With DFT-PBEsol, we obtain for CdIn2SiN4 (space group I-42m) a mean atomic volume of 13.5 Å3/atom.
Calculations on BaSe2O6 (space group R3) with DFT (LDA) yield a calculated energy band gap of 1.83 eV.
Calculations on TaRu2Ti (space group Fm-3m) with PET-OMAD-S (machine-learned potential) yield a formation energy per atom of -0.54 eV per atom.
With PBEsol+DMFT, we obtain for MgHfFe4 (space group F-43m) a largest screened d-shell local moment in the paramagnetic phase of 1.243 Bohr magnetons, a maximum instantaneous local moment of a d shell of 2.115 Bohr magnetons and a quasiparticle mass enhancement of 2.918.
Calculations on Mn2AlGe (space group I4mm) with PET-OMat-S (machine-learned potential) yield a mean atomic volume of 13.7 Å3/atom.
Calculations on CaZrP2 (space group R-3m) with GAM (remark: without LO-TO splitting) yield an ω_max(Γ) of 323 1/cm.
Calculations on In4AlN2Sb3 (space group R3m) with DFT-r2SCAN (remark: without LO-TO splitting) yield an ω_max(Γ) of 685 1/cm.
Calculations on Ca3Tl3SeS2Cl3 (space group Cm) (ε_[100] = -2%, uniaxial) with rVV10 yield a lowest zone-centre optic mode frequency (negative when imaginary) of 41.38 1/cm.
With DFT-PBEsol, we obtain for BaGaPO (space group P3m1) a θD from elastic constants of 301.3 K.
With DFT (LDA), we obtain for ordered TiSiTe0.5Se0.5 (space group P4mm) a DOS within ~0.2 eV of EF of 0.208 states/eV per atom.
With r2SCAN-L, we obtain for NaTlSe2 (space group R3m) a formation energy per atom of -0.60 eV per atom.
With MACE-MPA-0 (machine-learned potential), we obtain for Cs2TeN2 (space group R-3m) a Voigt–Reuss–Hill shear modulus of 4.96 GPa, a polycrystalline Young's modulus (Hill) of 13.63 GPa, a c11 of 27.83 GPa, a c12 of 16.77 GPa, a c13 of 12.42 GPa and a c33 of 23.74 GPa.